Calculated properties

| formula | space group | system | theory | distance from the As atom to its nearest neighbour, Zr (charge -1) [Å] | displacement of the As atom from the lattice site (charge -1) [Å] |
|---|---|---|---|---|---|
| orthorhombic ZrO₂ | Pca2₁, no. 29 | point defect As_O, at the 4a Wyckoff position with 3 Zr + 1 O neighbours, average distance 2.23 Å | DD-RSH-CAM | 2.43 | 0.67 |